At the r²SCAN level, In3Al4P4As3 (R3m) shows a mean atomic volume of 23.7 Å3/atom.
According to optB88-vdW, CaRh3SiGe (P-6m2) has a mean atomic volume of 16.9 Å3/atom.
At the HSE level, Zr3Bi2 (R-3m) shows a mean atomic volume of 25.6 Å3/atom.
At the r²SCAN level, Ga4P3As (P3m1) shows a mean atomic volume of 20.9 Å3/atom.
According to EAM (force field), Mo3CuAl2 (P2/m) has a mean atomic volume of 16.4 Å3/atom.
At the r²SCAN level, Ti5Ga (Cmmm) shows a mean atomic volume of 16.6 Å3/atom.
According to r2SCAN+SOC, Ga5P2As2Sb (R3m) has a mean atomic volume of 22.9 Å3/atom.
According to GGA-PBEsol, Sn2Si3C3 (Pm) has a mean atomic volume of 14.9 Å3/atom.
At the HSE level, ZrWV4 (F-43m) shows a mean atomic volume of 15.0 Å3/atom.
According to vdW-DF, TaCoPtZn (I-4m2) has a mean atomic volume of 14.8 Å3/atom.
According to HSE12+SOC, In5GaN6 (P31m) has a mean atomic volume of 14.6 Å3/atom.
According to optB88-vdW, KLi2BN2 (I4/mmm) has a mean atomic volume of 11.9 Å3/atom.
According to PET-OMAD-S+D3(BJ) (machine-learned potential), gallium monoiodide (C2/m) has a mean atomic volume of 34.2 Å3/atom.
At the PET-MAD-S 1.6 (machine-learned potential) level, Hf4RhAu (P4/mmm) shows a mean atomic volume of 19.5 Å3/atom.
At the HSE level, Sc5In (P-62m) shows a mean atomic volume of 24.2 Å3/atom.
At the r2SCAN+rVV10 level, AuC2N3 (Cmcm) (+2.4% (001) biaxial strain) shows a mean atomic volume of 14.1 Å3/atom.
According to PET-OMat-S (machine-learned potential), delta-Pd2Al3 (+2% (11-20) biaxial strain) has a mean atomic volume of 16.6 Å3/atom.
According to r²SCAN, YTeBr (P4/nmm) has a mean atomic volume of 27.8 Å3/atom.
At the r2SCAN-L level, Ga3AlN3As (Pm) shows a mean atomic volume of 13.7 Å3/atom.
According to GGA-PBEsol, Ta4NbBi (Amm2) has a mean atomic volume of 18.6 Å3/atom.
At the HSE level, Ba2OsBiO6 (R-3) (+0.75% uniaxial strain along [1-100]) (remark: not the ground state) shows a mean atomic volume of 15.3 Å3/atom.
At the GGA-PBEsol level, NiCu4 (I4/m) (+2.4% biaxial strain in the (001) plane) shows a mean atomic volume of 11.2 Å3/atom.
At the PET-OMat-S+D3(BJ) (machine-learned potential) level, ScAgSe2 (R3m) shows a mean atomic volume of 23.1 Å3/atom.
At the r²SCAN level, Mo3AsP2 (P-6m2) shows a mean atomic volume of 15.0 Å3/atom.